[DFT (PBEsol)] SnIn₂Rh₂ (P-3m1): calculated band gap = 0.00 eV
[r2SCAN meta-GGA] Bi₂Sc₃Se (Immm), lattice fixed to that of Sc₃Sb₂Se: calculated band gap = 0.00 eV
[HSE06 hybrid DFT] HfMoS3Te (P3m1), +1.6% biaxial strain in the (0001) plane, other dimensions held: calculated band gap = 0.00 eV
[DFT (PBEsol)] SnInPd₂ (P4/mmm), lattice fixed to that of Pd₂InAl: calculated band gap = 0.00 eV